Simulation summary

r²SCAN predicts that tetragonal W3Si4 (space group #139) has a formation enthalpy of -0.3 eV/atom.